Computed values

According to rev-vdW-DF2, the band of the wag of SiH2 bonded to C and Si (mixed with the rock of CH3 bonded to Si; Si-C stretch of CH3 bonded to Si; one mode per cell) at the reacting site after the step SiH3CH3(g) → SiH2CH3* + H* (at the two atoms of one dimer (bare Si and bare Si)) on clean, 2×1-reconstructed (001) face of silicon (2.4 nm² cell) (remark: not checked against measurements; the product may have lower forms) has a per-cell infrared absorption intensity for light polarized normal to the surface of 8.6 km/mol.